* [Y(C2O4)(H2O)7]+ in aqueous media, tricapped trigonal prismatic, singlet, ligand bound by 2 carboxyl O; ligand, in any protonation state: oxalate: ωB97M-V/SMD//B3LYP-D4 with no outer waters min. Wiberg BO for Y–O(carboxyl) 0.35, largest yttrium–carboxyl oxygen Wiberg bond order 0.38, smallest Wiberg bond order among the Y–OH2 bonds 0.25, maximum yttrium–water bond order (Wiberg) 0.30